DFT results

According to HLE16, Br6Ni2Pb (space group P-31m) has a magnetic moment of 0.4 μB/atom.
According to DFT-HSE06, Fe2LaO12Sr3Ta2 (space group P1) (ferromagnetic configuration) has a magnetic moment of 0.5 μB/atom.
At the DFT-HSE06 level, AlBaO4Pr (space group Cmcm) shows a magnetic moment of 0.3 μB/atom.
At the AM05 level, MgCu2-type Fe2Zr ((001) plane strained biaxially by -1.5%) shows a magnetic moment of 1.0 μB/atom. When unstrained Fe2Zr (cubic Laves, Fd-3m) is measured, the saturation moment per atom is 1.04 μB (polycrystal, 4.2 K, saturation magnetization).
At the DFT-PBEsol level, SnIrF6 (space group R-3) (on the lattice of PbIrF6) shows a magnetic moment of 0.1 μB/atom.
At the OFR2 level, O6OsPb2Zn (space group I4/m) shows a magnetic moment of 0.2 μB/atom.
According to PBEsol+SOC, Al3Cu2IrMn3 (space group P-62m) (P = 12 GPa) has a magnetic moment of 1.0 μB/atom.
At the DFT-PBEsol level, Fe5IrSi2 (space group P-4m2) shows a magnetic moment of 1.2 μB/atom.
According to DFT (LDA), Al4CoIr5 (space group P4/mmm) ((001) plane strained biaxially by +1%) has a magnetic moment of 0.3 μB/atom.
At the DFT-PBEsol level, CoMnNi14 (space group Amm2) (under uniaxial strain of -3.6% in the [010] direction) shows a magnetic moment of 0.8 μB/atom.
At the LAK level, Fe2MgO9Sr3 (space group P-3m1) shows a magnetic moment of 0.0 μB/atom.
According to BEEF-vdW, Cr2Ru3Sn (space group P4/mmm) has a magnetic moment of 0.6 μB/atom.